* clean InAs(110), reaction Ga (adatom) + In (top layer) → Ga (top layer) + In (adatom) (incorporation of an adatom), 1.57 nm² cell: RPBE//r2SCAN+rVV10 (remark: not checked against measurements) incorporation energy (negative if favourable) -0.49 eV